- NbTa₃W₄ in Pmmm, neutral Ta vacancy defect (site 2 of 2), supercell of 32 atoms: mTASK density of states N(E) averaged over approximately E_F ± 0.4 eV 0.706 states/eV per atom
- AgAl₆Cu₃ in P3m1, substitutional Si on the Al site (site 2 of 6), 1 of 18 replaced: hybrid DFT (HSE06) density of states N(E) averaged over approximately E_F ± 0.4 eV 0.243 states/eV per atom